Task: estimate the transition-state theory on r²SCAN+rVV10 (no better than guessing on published processes) result for the initial uptake of HfCl4 after the inhibitor butylphosphonic acid (100 Pa; a layer with a one-molecule gap in each cell wherever it stays, which leaves SiOCH with none) on clean Cu(111) vs. methylated amorphous SiO2 as a proxy for SiOCH, with Si-CH3 and OH densities of 2.8 and 1.4 nm⁻² (precursor pressure of 10 Pa) (remark: this method missed its lab check on sticking probabilities; first steps on ideal surfaces, not a film's selectivity; one patch of a glass that a learned potential made; the slab may have a lower form; this approach missed its lab check on selectivity; uptake on Cu(111) is rough).
Answer: log10 of the uptake rate on Cu(111) over that on SiOCH (150 °C) -9.1, log10 of the uptake rate on Cu(111) over that on SiOCH (250 °C) -7.5 and log10 of the uptake rate on Cu(111) over that on SiOCH (350 °C) -6.3